DFT results

Compound & Functional & Shortest distance across [Å] & Interface dipole [eV] \\
\hline
AgTcO$_4$ (112) [I4$_1$/a] with an Al (110) [Fm-3m] overlayer & r2SCAN+rVV10 & 1.74 & -1.40 \\